| Formula | Symmetry | System | Functional | Remark | Result |
|---|---|---|---|---|---|
| Nb1 O6 Ru1 Sr2 | P4/mmm | [110] axis strained uniaxially by +1% | MACE-MPA-0 (machine-learned potential) | - | E_strained − E_unstrained 0.710 meV atom⁻¹; stress along the uniaxial loading direction (positive for tension) 1.700 GPa |
| Al2 S1 Se1 | - | two-dimensional structure, +1% in-plane biaxial strain | LDA | - | E_strained − E_unstrained 1.813 meV atom⁻¹; mean normal membrane stress (tension positive) 1.020 N/m |
| As1 Ga1 In1 Sb1 | Pm | [100]–[010] shear strain: +3% | PBE | - | E_strained − E_unstrained 2.117 meV atom⁻¹; stress in shear 0.787 GPa |
| Al2 As1 Sb1 | R3m | (10-10) plane strained biaxially by +2.4% | PBEsol | - | E_strained − E_unstrained 10.82 meV atom⁻¹; half-trace of the in-plane stress tensor (compression negative) 2.737 GPa |
| B31 NiSi | - | (100) plane strained biaxially by +2.4%, remaining dimensions unchanged | PET-OMAD-S (machine-learned potential) | - | E_strained − E_unstrained 14.75 meV atom⁻¹; half-trace of the in-plane stress tensor (compression negative) 7.896 GPa |
| Cr1 Hf1 N1 | Cmmm | [100]–[001] shear strain: +2.25% | PET-OMat-S (machine-learned potential) | - | E_strained − E_unstrained 1.752 meV atom⁻¹; stress in shear 2.014 GPa |
| L10 PtZn | P4/mmm | +2% biaxial strain in the (001) plane | PBE | doubtful | E_strained − E_unstrained 4.176 meV atom⁻¹ |
| As2 Ba1 Cd1 O7 | P-1 | (001) plane strained biaxially by +3%, remaining dimensions unchanged | CHGNet 0.3.0 (machine-learned potential) | - | E_strained − E_unstrained 7.819 meV atom⁻¹; half-trace of the in-plane stress tensor (compression negative) 2.271 GPa |
| Cd3 Se1 Te2 | I-4m2 | -3.6% strain along the [100] axis, no transverse cell relaxation | PET-OMAD-S (machine-learned potential) | - | E_strained − E_unstrained 9.126 meV atom⁻¹; stress along the uniaxial loading direction (positive for tension) -2.557 GPa |
| Co1 Ir1 Ni1 Si6 | I4mm | (001) plane strained biaxially by -1.5% | PET-MAD-S 1.6 (machine-learned potential) | - | E_strained − E_unstrained 3.210 meV atom⁻¹; half-trace of the in-plane stress tensor (compression negative) -2.479 GPa |
| Mo1 O6 W1 | P4cc | [001] axis strained uniaxially by -1.5% | SevenNet-0 (machine-learned potential) | - | E_strained − E_unstrained 1.664 meV atom⁻¹; stress along the uniaxial loading direction (positive for tension) -2.640 GPa |
| GeSi5C2 | Pmm2 | +0.5% biaxial strain in the (001) plane | GFN1-xTB (tight binding) | - | E_strained − E_unstrained 0.516 meV atom⁻¹; half-trace of the in-plane stress tensor (compression negative) 1.048 GPa |
| Cu2PbO2 | C2/c | +2.25% shear strain between [001] and [010] | r2SCAN | - | E_strained − E_unstrained 0.507 meV atom⁻¹; stress in shear 0.497 GPa |
| Al4 S1 Se2 Te1 | P3m1 | [1-100] axis strained uniaxially by -0.8% | SevenNet-l3i5+D3(BJ) (machine-learned potential) | - | E_strained − E_unstrained 0.301 meV atom⁻¹; stress along the uniaxial loading direction (positive for tension) -0.473 GPa |
| orthorhombic perovskite BaTiO3 | - | (010) plane strained biaxially by -1.5% | PBE | - | E_strained − E_unstrained 5.907 meV atom⁻¹; half-trace of the in-plane stress tensor (compression negative) -4.558 GPa |
| Mg2ZrO4 | Imma | +3% uniaxial strain along [010], other dimensions held | PBEsol | - | E_strained − E_unstrained 9.460 meV atom⁻¹; stress along the uniaxial loading direction (positive for tension) 8.751 GPa |